Simulation summary

PBEsol on rescaled r2SCAN geometries gives a suspended 0.57 nm diameter [010]-oriented nanowire of orthorhombic Ni2Si (space group Pnma, No. 62) (9 atoms per repeat, as Ni6Si3) (remark: this method missed its lab check on elements' work functions) a WF of 4.57 eV.

harmonic transition-state theory on r2SCAN+rVV10//rev-vdW-DF2 predicts that Ru(acac)2* + O* → Ru(CH3C(O)CHC(CH2)O)(acac)* + OH* on Ru(0001) (acac: acetylacetonate) (remark: the same calculation in rev-vdW-DF2 missed its lab check on barriers) has a log10(k_f/s⁻¹) at 200 °C, per site at unit coverages of 2.3, a log10(k_f/s⁻¹) at 300 °C, per site at unit coverages of 4.4, a log10(k_f/s⁻¹) at 400 °C, per site at unit coverages of 5.9 and a log10 k_b (s⁻¹ per site, unit coverages) at 300 °C of 3.4.

r2SCAN+rVV10 gives a C atom (in C3H7ClSi; bonded to 2 H and 2 C) of the adsorbed product of the step O-Si(nPr)Cl2* + H → O-Si(nPr)Cl* + HCl (earlier: Si(nPr)Cl3 binds at O-H and loses Cl as HCl) on SiO2(101) (α-cristobalite, single SiOH: 4.9 nm⁻²) (coverage 0.61 per nm²) (remark: the product may have lower forms) a shortest C–H bond of 1.09 angstrom, a maximum C–H bond length of 1.10 angstrom, a shortest C-C bond distance of 1.52 angstrom, a maximum bond distance r_max(C–C) of 1.53 angstrom and a height above the topmost non-hydrogen atom of the adsorbate-free surface of 1.3 angstrom.

r2SCAN+rVV10 gives a Si atom (in ClH2Si; bonded to 2 H and Cl, and to Ti of the surface) of reacted SiH2Cl2 (split into ClH2Si (on Ti) and Cl (on Ti)) on bare, unpassivated (100) TiN (coverage 0.86 per nm²) (remark: other products may be lower) a bond distance R(Si–H) of 1.50 angstrom, a bond distance R(Si–Cl) of 2.25 angstrom, a length of the Si-Ti bond to the substrate of 2.63 angstrom and a height above the topmost non-hydrogen atom of the adsorbate-free surface of 2.5 angstrom.

r2SCAN-D4/SMD//B3LYP-D4 gives the aqueous oxidation of the Si-Si bond of Si(OH)-Si across the dimer of a nine-atom cage cut from Si(100) and capped with H (a cluster model of silicon) by H2O2 (3 further explicit waters, etchant at 1 mol/L, multistep oxidation) (remark: this method missed its lab check) an overall free-energy barrier ΔG‡ (25 °C, largest climb from the reactants or any earlier minimum) of 60.7 kJ mol⁻¹ and a lg(k/s⁻¹) per bond from Eyring theory at 25 °C and c(etchant) = 1 mol/L of 2.2.

r2SCAN+rVV10 gives the reaction BCl3(g) + H* → BCl2* + HCl(g) (exchange with a surface group; the two bonds swap partners) at a surface Ge atom on Ge(111):H (1.25 nm² cell) an interatomic distance of the newly created B-Ge bond in the reaction product of 2.05 angstrom.

CCSD(T)//ωB97X-D3(BJ) predicts that the appearance of O⁺ from gaseous GaO2 under electron impact (co-products: GaO + 2 e⁻) (remark: not checked against measurements) has a reaction threshold energy from thermochemistry at 0 K of 16.57 eV.

transition-state theory on rev-vdW-DF2//r2SCAN+rVV10 (no better than guessing on published processes) gives the initial uptake of (cyclopentadienyl)tris(dimethylamido)hafnium after the inhibitor acetylacetone (enol) (100 Pa; a layer with a one-molecule gap in each cell wherever it stays) on clean tungsten (110) versus OH-terminated amorphous SiO2 (4.1 OH/nm²) (precursor at 10 Pa) (remark: this method missed its lab check on sticking probabilities; first steps on ideal surfaces, not a film's selectivity; one patch of a glass that a learned potential made; the slab has a lower form; this approach missed its lab check on selectivity; uptake on W(110) may be too high) a log10(R_W(110)/R_SiO2) for uptake at 250 °C of -3.0 and a log10(R_W(110)/R_SiO2) for uptake at 350 °C of -4.2.